Simulation summary

Task: estimate the transition-state theory on rev-vdW-DF2//r2SCAN+rVV10 result for the reaction [CHO2]* + HfCl4 → Cl* + [CHO2]HfCl3* at a full inhibitor layer of HCOOH (bound by HCOOH + OH* → CHO2* + H2O; 6.7 per nm²), less one molecule per cell, on OH-terminated amorphous HfO2 (6.7 OH nm⁻²) (at a gas pressure of 10 Pa, in a 1.19 nm² simulation cell) (remark: not checked against measurements; from a constrained structure, not a true saddle; one patch of a glass that a learned potential made; with estimated vibrations).
Answer: log k (base 10, k in s⁻¹) for the surface reaction from the adsorbed state at 250 °C 9.8

Q: What does r2SCAN+rVV10 give for the reaction SiMe2(tBu)(NMe2) → SiMe2(tBu)* + NMe2* (SiMe2(tBu)(NMe2) = (tert-butyl)(dimethylamino)dimethylsilane) on amorphous Al2O3 with 7.2 OH per nm² (1.11 nm² cell) (remark: one patch of a glass that a learned potential made; other bonds change too; the slab has a lower form)?
A: The dTS(Si–O) of the bond formed in the reaction is 2.01 Å, the dTS(N–Al) of the bond formed in the reaction is 1.98 Å, the Si–N separation at the saddle point for the bond that breaks is 2.52 Å and the lower bound on the magnitude of the imaginary vibrational frequency at the transition state is 125 cm^-1.

Task: estimate the transition-state theory on PBEsol with r2SCAN+rVV10's prefactor result for an isolated Co adatom on one Ag layer pseudomorphic with Mo(110) (remark: not checked against measurements; the clean slab's structure differs between functionals; the added element's arrangement is assumed; the prefactor is assumed, and may be tenfold off).
Answer: exchange frequency per pathway with a surface atom at 25 °C 0.0032 s⁻¹, exchange frequency per pathway with a surface atom at 100 °C 3.1 s⁻¹, exchange frequency per pathway with a surface atom at 250 °C 8100 s⁻¹ and exchange frequency per pathway with a surface atom at 400 °C 630000 s⁻¹

Q: What does PBEsol on HSE06 geometries give for a vacancy of N next to interstitial H in beta-Si3N4 (P63/m) (charge -1, spin 1/2, on the N site with 3 Si at a mean 1.74 Å, about C1 symmetry, nucleus: Si with 4 N at 1.71 to 1.74 Å, 5.48 Å from the atom with the most spin) (remark: this charge is never the stable one; the isotropic part lacks core polarization)?
A: The ²⁹Si isotropic hf coupling (Axx + Ayy + Azz)/3 is -41.3 MHz and the ²⁹Si anisotropic hyperfine parameter b (with A∥ = a + 2b) is -2.09 MHz.

Q: What does r2SCAN+rVV10 give for the removal of one surface atom as SiF2(g) on Si(100) 2×1 with both atoms of every dimer bearing one H, after 1.7 HF per nm² have adsorbed (1.18 nm² slab cell) (remark: not checked against measurements; a rebuilt layer, which a real surface needn't reach; an upper bound)?
A: The minimum removal energy over the sites sampled, any ligands coming from the surface is 3.54 eV.

Task: estimate the PBE0-D3(BJ)//ωB97X-D3(BJ) result for the bimolecular gas-phase addition step H2 + RuO4 → RuH(O)3(OH) (remark: not checked against measurements).
Answer: enthalpy of activation at 298 K (singlet pathway, from separated reactants) 228.0 kJ/mol

Q: What does r2SCAN+rVV10//rev-vdW-DF2 give for the surface step CHCH2CCCHCHC* + O* → CHCHCCCHCHC* + OH* on the (211) face of iridium (remark: the same calculation in rev-vdW-DF2 missed its lab check)?
A: The Ea relative to separately adsorbed reactants is 1.00 eV.

Task: estimate the PBE0-D3(BJ)//ωB97X-D3(BJ) result for the gas-phase ligand exchange SnCl2 + Si2H6 → SnHCl + SiH3SiH2Cl (remark: not checked against measurements).
Answer: enthalpy of reaction at 298 K 64.5 kJ/mol

Q: What does r2SCAN give for an O vacancy with added N near the interface of amorphous SiO2 on amorphous InGaZnO4 (model 2) (0.5 Å into the amorphous SiO2 from interface 2) (remark: one site in one model; includes a wider rearrangement of the stack; not checked against measurements)?
A: The binding energy of N relative to a free N atom (positive if bound), charge state +2 before and after binding is 3.23 eV, the binding energy of N relative to a free N atom (positive if bound), charge state 0 before and after binding is 5.20 eV, the binding energy of N relative to a free N atom (positive if bound), Fermi level at the VBM of amorphous InGaZnO4 is 3.78 eV, the binding energy of N relative to a free N atom (positive if bound), Fermi level at midgap of amorphous InGaZnO4 is 3.23 eV and the Eb(N) at EF = EC of a-InGaZnO4 (vs. free N atom, Eb > 0 means bound) is 4.72 eV.

Task: estimate the ωB97M-V without VV10//ωB97X-D3(BJ) result for gaseous RhF(OH) (name: fluoro(hydroxo)rhodium).
Answer: dipole moment μ 2.34 D

Q: What does r2SCAN-D4//ωB97X-D3(BJ) give for the gas-phase dissociative electron attachment e⁻ + Ru(CO)2(NH3) → Ru(CO)2⁻ + NH3 (remark: not checked against measurements)?
A: The thermochemical threshold at 0 K is -0.04 eV.

Task: estimate the r2SCAN+rVV10 result for Zr(NMe2)4 adsorbed on bare Cu(111) (intact molecule, surface coverage 0.67 nm^-2) (remark: this method missed its lab check).
Answer: binding energy to the surface (negative if bound) -2.12 eV

Q: What does r2SCAN+rVV10 with its own Born charges and ε∞ give for the rutile polymorph of TiO2 ((101) film at -1% biaxial strain, space group P21/c, the ideal rutile cell's axes, single domain at 0 K and fixed strain) (remark: this method missed its lab check; functionals disagree over twofold along one direction; undoped rutile TiO2 comes out much too soft)?
A: The static εr (E ∥ a) is 198, the zero-frequency dielectric constant for E ∥ b is 183 and the static dielectric constant along c is 289.

Q: What does r2SCAN+rVV10 give for one Au atom on free-standing monolayer 1T-PtSe2 with two Se vacancies, one in each face and as close as they can be (where it lands)?
A: The Bader charge of Au is -0.02 e, the local magnetic moment on the Au atom from Hirshfeld partitioning is 0.05 μ_B, the total spin moment of the cell is 1 μ_B and the shortest Au-Pt distance is 2.60 Å.

Q: What does r2SCAN give for a Ru-for-Al substitution in CuAu-I Ga0.5Al0.5As (ordered alloy) (remark: the spin is unsure)?
A: The unpaired electron count at charge +1 is 0.0, the unpaired electron count at charge 0 is 1, the unpaired electron count at charge -2 is 3, the local magnetic moment on the Ru atom in charge state 0, within its PAW sphere is 0.56 μ_B and the local magnetic moment on the Ru atom in charge state -2, within its PAW sphere is 1.70 μ_B.

Q: What does rev-vdW-DF2 give for RuCl(CO)2 adsorbed on the Ru(0001) surface?
A: The shortest bond from adsorbate Ru to surface Ru is 2.46 Å, the shortest C–Ru bond length between adsorbate and surface is 1.99 Å, the shortest Cl–Ru bond length between adsorbate and surface is 2.48 Å, the longest Ru-C bond length in the adsorbate is 2.03 Å, the longest C-O bond length in the adsorbate is 1.19 Å and the Ru-Cl bond length of the adsorbed species is 2.45 Å.